(Y, Ta) co-doped monoclinic HfO2 (P21/c) with 6.25% Y and 6.25% Ta on the cation sites, clamped to the polar phase's (001) plane at 0% biaxial strain, in its own lowest orientation, one quasi-random Hf28Y2Ta2O64 cell by r2SCAN+rVV10 -> mean Bader charge of O -1.35 e